HSE06 ΔSCF on r2SCAN geometries predicts that an In atom (with a share of the trapped electrons; neighbours O at 2.15, 2.16 and 2.20 Å; nearest metal In at 2.88 Å; 2.01 Å from the defect) at an O vacancy with one H 2.8 Å away (charge -1; as H on metal; the missing O was bonded to 3 In; the metals nearest to the vacant site are In at 1.9 Å, In at 2.0 Å, In at 2.5 Å, In at 3.1 Å and In at 3.2 Å) in amorphous indium gallium zinc oxide with an atomic ratio of In:Ga:Zn = 4:2:3 (remark: not checked against measurements; a learned potential made the glass; metals trap two of the electrons, and in HSE06 such forms are almost never as stable as charge +1; without the cell's charged background, about 0.2 eV higher per unit of positive charge) has an In 3d binding energy relative to the average for indium in the defect-free film of -0.28 eV.
DD-r2SCAN gives a N interstitial (N_i) in baddeleyite (ZrO2) (spin-polarized, total moment 0 μB at charge state +1 and 1 μB at charge state 0, not the lowest-energy structure but a metastable one at charge state +1) (remark: a lower electronic state was found; one charge is never the lowest (negative U); the host also self-traps holes; such values missed their lab check) a vertical photoluminescence energy for hole capture at charge 0 of 0.58 eV.
HISS gives F occupying the oxygen site in underdense a-InGaZnO4 (ρ = 5.53 g cm⁻³) (remark: a learned potential made the glass; not checked against measurements; a lower hop is often missed; one hop doesn't show how mobile it is; the sites that gave a value needn't be typical) a std. dev. over sites of the minimum single-hop F migration energy, charge state +1 of 0.67 eV.
RPBE//r2SCAN+rVV10 predicts that the reaction Al-O-H* + SiCl4 → Al-O-SiCl3* + HCl (next cycle's ligand exchange; following O-H* + AlMe3 → O-AlMe2* + CH4 and then O-AlMe2* + H2O → O-AlMe(OH)* + CH4 and then O-AlMe(OH)* + H2O → O-Al(OH)2* + CH4; the grafted Al is bonded to one O and one OH of the surface) on α-cristobalite SiO2(101) slab with 4.9 single Si–OH groups per square nanometer of surface (calculated in a cell of 1.63 square nanometers) (remark: not checked against measurements; the starting surface has a lower form) has an E(pre-reaction complex) − E(surface) − E(gas-phase reactant) of 0.22 eV, a ΔE from infinitely separated reactants to infinitely separated products of -0.41 eV, a reaction energy ΔE_r before product desorption, referenced to the separated reactants of -0.31 eV and a ΔE for desorption of the volatile product of -0.10 eV.